First-principles data

At the HISS level, Ga substituting for Si in CsCl-type CoSi in Pm-3m (1 in 16) shows a D(E) averaged from about 0.4 eV below to about 0.4 eV above E_F of 0.086 states/eV per atom, a spin polarisation in the vicinity of the Fermi level of 40.02 %, a net magnetic moment of the simulation cell (spin only) of 15.07 Bohr magnetons and a maximum local spin moment of 1.118 Bohr magnetons.